Calculated properties

a three-step thermal ALD cycle Ru(Me-amd)2(CO)$_2$ → O$_3$ → H$_2$ depositing Ru on Ru(0001) (doses: 10 Pa for 2 s then 100 Pa for 10 s then 100 Pa for 10 s, with 5 s purges, Me-amd: N,N'-dimethylacetamidinate) was studied in a mean-field microkinetic model on r2SCAN+rVV10//rev-vdW-DF2 (worse than guessing on published processes) (remark: this model missed its lab check; the precursor already loosens a ligand as it lands; the model has no sink for the precursor's carbon, so any that stays limits growth; no growth of Ru; that may be false, as this functional puts deposition too far uphill), where its net Ru growth per cycle (200 °C) equals 0.018 atoms/nm².